First-principles data

* Y₂IrIn (space group P4/mmm): DFT (r2SCAN) cell parameter a 3.468 Å, c-axis lattice parameter 7.762 Å, crystallographic density Dx 8.626 g cm⁻³, average nearest-neighbor distance 3.049 Å, minimum nearest-neighbour distance 2.963 Å
* Pb4SnS4Se (space group C2/m): DFT (r2SCAN) cell parameter a 7.328 Å, b-axis length 4.231 Å, c-axis lattice parameter 17.44 Å
* ZrTiAs₂Se₂ (space group Imm2): DFT (r2SCAN) cell parameter a 3.593 Å, b-axis length 5.159 Å, c-axis lattice parameter 12.56 Å, crystallographic density Dx 6.374 g cm⁻³, average nearest-neighbor distance 2.612 Å, mean separation ⟨d⟩ between selenium and its 4 closest neighbors 2.724 Å
* Ba₂WO₅ (space group Pnma), Ag_{W} center, 1 of 4 replaced: DFT (r2SCAN) cell parameter a 7.430 Å, b-axis length 5.743 Å, c-axis lattice parameter 11.51 Å, mean distance between the dopant and its 6 nearest neighbours 2.010 Å, ΔV/V (per-atom volumes) 0.055 %
* Ti₂HgCl₄ (space group C2/m), Br_{Cl} center (site 2 of 2), with 12.5% bromine: r2SCAN+D3(BJ) cell parameter a 18.48 Å, c-axis lattice parameter 5.885 Å, mean distance between the dopant and its 3 nearest neighbours 2.650 Å, ΔV/V (per-atom volumes) 2.954 %
* delafossite ScCuO₂ (space group R3̄m), Ag_{Sc} center, with 14.3% silver: DFT (r2SCAN) cell parameter a 3.232 Å, c-axis lattice parameter 17.22 Å, mean distance between the dopant and its 6 nearest neighbours 2.288 Å, ΔV/V (per-atom volumes) 1.203 %
* HgZn3Te4 (space group R3m), Br substituting for Te (site 4 of 4), 1 in 16: DFT (r2SCAN) cell parameter a 4.406 Å, c-axis lattice parameter 43.51 Å, mean distance between the dopant and its 4 nearest neighbours 2.792 Å, ΔV/V (per-atom volumes) 0.861 %
* triiron tetraoxide (Fe₃O₄) (space group Amm2): DFT (r2SCAN) cell parameter a 9.841 Å, b-axis length 2.781 Å, c-axis lattice parameter 9.833 Å